{"formula": "gaseous GeCl2(NEtMe)", "case": "name: dichloro(ethylmethylamido)germanium", "xc": "G0W0@ωB97X-D3(BJ)//ωB97X-D3(BJ)", "remark": "not checked against measurements", "binding energy of occupied level 19 (counted from the highest, with levels of like energy grouped) [eV]": 20.1, "binding energy of occupied level 20 (counted from the highest, with levels of like energy grouped) [eV]": 22.3, "binding energy of occupied level 21 (counted from the highest, with levels of like energy grouped) [eV]": 24.4, "binding energy of occupied level 22 (counted from the highest, with levels of like energy grouped) [eV]": 24.5, "binding energy of occupied level 23 (counted from the highest, with levels of like energy grouped) [eV]": 25.1, "binding energy of occupied level 24 (counted from the highest, with levels of like energy grouped) [eV]": 28.3}
{"formula": "gaseous Ni(OMe)2", "case": "name: dimethoxonickel", "xc": "G0W0@ωB97X-D3(BJ)//ωB97X-D3(BJ)", "remark": "not checked against measurements", "binding energy of occupied level 19 (counted from the highest, with levels of like energy grouped) [eV]": 22.0, "binding energy of occupied level 20 (counted from the highest, with levels of like energy grouped) [eV]": 30.1, "binding energy of occupied level 21 (counted from the highest, with levels of like energy grouped) [eV]": 30.5}
{"formula": "gaseous Y(OH)(OiPr)2", "case": "name: hydroxodiisopropoxoyttrium", "xc": "G0W0@ωB97X-D3(BJ)//ωB97X-D3(BJ)", "remark": "not checked against measurements", "binding energy of occupied level 19 (counted from the highest, with levels of like energy grouped) [eV]": 32.5}
{"formula": "gaseous Cu(NMe2)2", "case": "name: bis(dimethylamido)copper", "xc": "G0W0@ωB97X-D3(BJ)//ωB97X-D3(BJ)", "remark": "not checked against measurements", "binding energy of occupied level 19 (counted from the highest, with levels of like energy grouped) [eV]": 15.1, "binding energy of occupied level 20 (counted from the highest, with levels of like energy grouped) [eV]": 15.2, "binding energy of occupied level 21 (counted from the highest, with levels of like energy grouped) [eV]": 15.5, "binding energy of occupied level 22 (counted from the highest, with levels of like energy grouped) [eV]": 15.8, "binding energy of occupied level 23 (counted from the highest, with levels of like energy grouped) [eV]": 19.7, "binding energy of occupied level 24 (counted from the highest, with levels of like energy grouped) [eV]": 22.6}